r²SCAN run on H atom in an interstitial position near the boundary between orthorhombic HfO2(100) and amorphous Al2O3, 3.5 Å into the amorphous Al2O3 from interface 1, bonded to 1 O at charge +1, bonded to 2 Al at charge -1, Fermi level at the VBM of orthorhombic HfO2, against H2 molecules (remark: one site in one model; not checked against measurements) finished: E_f (q = 0) = 2.42 eV, E_f (q = -1) = 4.19 eV
HISS run on O vacancy near the SiO2/polar-Al0.25Ga0.75N interfaces, 5.8 Å into amorphous SiO2 from interface 2 (N face, (000-1), of Al0.25Ga0.75N), site bonded to 2 Si, EF at the Al0.25Ga0.75N VBM, relative to O2 molecules (remark: one site in one model; a nearby site is lower; a lower state of another sort isn't counted; not checked against measurements) finished: E_f (q = +1) = 4.05 eV
RPBE//rev-vdW-DF2 run on CH(ads) on (Al,Ni)-terminated NiAl(110) with Al(CH3)(ads) already present at 5.3 nm⁻², supercell area of 0.94 nm² (remark: the same calculation in rev-vdW-DF2 missed its lab check on clean surfaces) finished: energy of formation from CH4(g) and H2(g) = 1.95 eV, change in E_ads with respect to the pristine surface (positive = less strongly bound) = 0.14 eV
r2SCAN+rVV10//rev-vdW-DF2 run on SiH2Cl adsorbed on Si-terminated tetragonal WSi2(112) precovered with 18.5 W per nm², 1.24 nm² cell (remark: the same calculation in rev-vdW-DF2 missed its lab check on clean surfaces; an adsorbed state may be short-lived; the layer is metastable) finished: reaction energy to form it from the gases SiH4, HCl and H2 = -4.16 eV, change in E_ads with respect to the pristine surface (positive = less strongly bound) = -2.36 eV
r2SCAN+rVV10//rev-vdW-DF2 run on Me-amd adsorbed on Si-terminated NiSi2(111) precovered with 5.2 Cl per nm², 1.15 nm² cell, Me-amd: N,N'-dimethylacetamidinate (remark: the same calculation in rev-vdW-DF2 missed its lab check on clean surfaces) finished: reaction energy to form it from the gases CH4, NH3 and H2 = 3.04 eV, change in E_ads with respect to the pristine surface (positive = less strongly bound) = -0.44 eV
HISS run on interstitial O in amorphous In-Ga-Zn oxide (In:Ga:Zn = 2:1:2), at a site where it rests at charge 0 as a peroxide ion, with O bonded to Ga at 1.88 Å, In at 2.24 Å, and O bonded to In at 2.19 Å, In at 2.24 Å, Fermi level at the conduction band minimum, against ½O2 (remark: a learned potential made the glass; not checked against measurements, and a related check on crystals missed; a single hole may be bound too weakly; one site in one model; includes a lasting rearrangement of the glass; a lower form of another sort isn't counted) finished: E_f (q = -1) = 0.10 eV
rev-vdW-DF2 run on CH2OH/Ir(111) precovered with hfac at a density of 1.9 nm⁻², 1.61 nm² cell, hfac: hexafluoroacetylacetonate (remark: this method missed its lab check on clean surfaces) finished: reaction energy to form it from the gases CH4, H2O and H2 = 0.77 eV
HSE run on oxygen vacancy (V_O) in amorphous indium tin oxide with In:Sn = 5:1, averaged over 4 sites whose O site has 2 In and 1 Sn neighbours, Fermi energy at the CBM, μ taken from ½O2 (remark: a learned potential made the glass; not checked against measurements) finished: E_f (q = +2) = 1.63 eV
r²SCAN run on interstitial O near the interface of Al2O3 on Al0.25Ga0.75N(0001), 5.4 Å into the Al0.25Ga0.75N from interface 2, the N face, (000-1), of Al0.25Ga0.75N against Al2O3, bonded to 2 Al + 2 Ga at charge +2, bonded to 2 Al + 1 N at charge 0, Fermi level at the VBM of Al0.25Ga0.75N, against O2 molecules (remark: one site in one model; includes a wider rearrangement of the stack; the defect moves or rebonds away from this site; not checked against measurements) finished: E_f (q = +2) = -0.82 eV, E_f (q = +1) = 0.15 eV
RPBE//rev-vdW-DF2 run on Hf(cyclo[CCHCHCHCH])CpCl2 adsorbed on Hf/N-terminated HfN(100) (remark: the same calculation in rev-vdW-DF2 missed its lab check) finished: reaction energy to form it from solid hafnium and gaseous CH4, HCl and H2 = 7.68 eV
HSE run on interstitial hydrogen near the interface of amorphous SiO2 on (010) β-Ga2O3, 1.6 Å into the amorphous SiO2 from interface 2, bonded to 1 O at charge +1, bonded to 1 Ga at charge -1, Fermi level at the VBM of β-Ga2O3, against H2 molecules (remark: one site in one model; the H stays a proton, with its electrons on the stack's own atoms; not checked against measurements) finished: E_f (q = 0) = 0.54 eV
r2SCAN+rVV10//rev-vdW-DF2 run on SiH3 adsorbed on Rh(111) already carrying 11.9 F adatoms per square nanometre, supercell area of 1.01 nm² (remark: the same calculation in rev-vdW-DF2 missed its lab check on clean surfaces; an adsorbed state may be short-lived; the slab's lower magnetic state isn't used) finished: energy of formation from SiH4(g) and H2(g) = -0.47 eV
rev-vdW-DF2 run on SiH2CH3(ads) on (Ni,Si)-terminated NiSi(111) with CH2CHCH2(ads) already present at 1.7 nm⁻², supercell area of 1.16 nm² (remark: this method missed its lab check on clean surfaces) finished: reaction energy to form it from the gases CH4, SiH4 and H2 = -0.70 eV, change in E_ads with respect to the pristine surface (positive = less strongly bound) = 0.03 eV
optB88-vdW//rev-vdW-DF2 run on Al(CH3)2/Al3Ti(110) (Al termination, CH3CH(CH3)O precoverage 3.6 nm⁻²), supercell area of 1.4 nm² (remark: the same calculation in rev-vdW-DF2 missed its lab check on clean surfaces; the layer rearranges into a higher form than its reference, and a lower one may exist; an adsorbed state may be short-lived) finished: formation energy (reference species: Al(s), CH4(g), H2(g)) = 0.40 eV, change in E_ads with respect to the pristine surface (positive = less strongly bound) = 0.06 eV
r2SCAN+rVV10//rev-vdW-DF2 run on MoO(OH)Br2 on (110)-oriented tetragonal MoSi2 with a mixed Mo/Si terminating layer (remark: the same calculation in rev-vdW-DF2 missed its lab check) finished: reaction energy to form it from solid molybdenum and gaseous HBr, H2O and H2 = -4.97 eV
r2SCAN+rVV10//rev-vdW-DF2 run on CH3O adsorbed on Ru(10-15) precovered with p-cymene at 0.6 molecules per nm², 1.69 nm² cell, cymene: p-cymene (remark: the same calculation in rev-vdW-DF2 missed its lab check on clean surfaces; the search may have missed a lower arrangement of the layer) finished: reaction energy to form it from the gases CH4, H2O and H2 = -0.07 eV
r2SCAN+rVV10//rev-vdW-DF2 run on CH2C(C)CH2 on Al-terminated D0₂₃-ZrAl3(110) (remark: the same calculation in rev-vdW-DF2 missed its lab check) finished: energy of formation from CH4(g) and H2(g) = 4.62 eV
HSE run on interstitial C near the interface of Al2O3 on 4H-SiC(0001), 5.4 Å into the 4H-SiC from interface 2, the C face, (000-1), of 4H-SiC against Al2O3, bonded to 1 C + 2 Si at charge +2, bonded to 4 Si at charge -2, Fermi level at the VBM of 4H-SiC, against graphite (remark: one site in one model; the defect moves or rebonds away from this site; its depth differs with its charge; not checked against measurements) finished: E_f (q = -2) = 11.57 eV
optB88-vdW//rev-vdW-DF2 run on SiH2CH3(ads) on (Co,Si)-terminated CoSi(100) with CH2CHCH2(ads) already present at 3.4 nm⁻², supercell area of 1.17 nm² (remark: the same calculation in rev-vdW-DF2 missed its lab check on clean surfaces; the layer rearranges into a higher form than its reference, and a lower one may exist) finished: reaction energy to form it from the gases CH4, SiH4 and H2 = -0.25 eV, change in E_ads with respect to the pristine surface (positive = less strongly bound) = 0.61 eV
r2SCAN+rVV10//rev-vdW-DF2 run on adsorbed CH3CH2O on Mo(110) with preadsorbed (CH3)3CN at 2.9 per nm², supercell area of 1.75 nm² (remark: the same calculation in rev-vdW-DF2 missed its lab check on clean surfaces) finished: reaction energy to form it from the gases CH4, H2O and H2 = 0.27 eV
HISS run on Si-on-Ga substitutional defect near the amorphous Al2O3/amorphous InGaZnO4 heterointerface, 0.3 Å into the amorphous InGaZnO4 from interface 2, at a site bonded to 5 O, Fermi level at the VBM of amorphous InGaZnO4, against Si and α-Ga (remark: one site in one model; not converged with the cell's size; a hybrid's energy for a metal is a doubtful reference; not checked against measurements) finished: E_f (q = +2) = -6.80 eV
HISS run on polar-face SiO2/4H-SiC structure with one Si atom near the interface replaced by C, 1.7 Å into the amorphous SiO2 from interface 1, the Si face, (0001), of 4H-SiC against SiO2, at a site bonded to 4 O, Fermi level at the VBM of 4H-SiC, against graphite and Si (remark: one site in one model; not checked against measurements) finished: E_f (q = 0) = 6.12 eV